{"formula": "low-density amorphous InGaZnO4 (4.75 g/cm³)", "case": "O atom (neighbours Zn at 1.90 Å (which has 5 O), In at 2.01 Å (4 O), In at 2.03 Å (5 O)), defect-free, melt-quenched sample 2", "xc": "HSE06 ΔSCF on r2SCAN geometries", "remark": "not checked against measurements; a learned potential made the glass", "core-level O 1s binding-energy shift (relative to its element's mean in the defect-free film) [eV]": -0.65}